First-principles data

HISS gives Mo-on-Al substitutional defect near the amorphous Al₂O₃/amorphous InGa₃Zn₂O₈ heterointerface (d = 0.0 Å from interface 1 into a-InGa₃Zn₂O₈, local coordination 5 × O) (remark: one site in one model) a Fermi level above the amorphous InGa₃Zn₂O₈ VBM at which charge states +3 and +2 have equal formation energy of 1.45 eV and a Fermi level above the amorphous InGa₃Zn₂O₈ VBM at which charge states +2 and +1 have equal formation energy of 2.74 eV. HISS predicts that C_O + H near the interface of amorphous HfO₂ on amorphous InGa₃Zn₂O₈ (a-HfO₂ side of interface 1, d = 0.1 Å) (remark: one site in one model; one charge is only metastable; the glass itself may hold the carrier; includes a wider rearrangement of the stack; its depth differs with its charge; the same calculation in HSE06 missed its lab check) has a Fermi level above the amorphous InGa₃Zn₂O₈ VBM at which charge states +5 and +1 have equal formation energy of 3.87 eV and a Fermi level above the amorphous InGa₃Zn₂O₈ VBM at which charge states +1 and -1 have equal formation energy of 4.36 eV.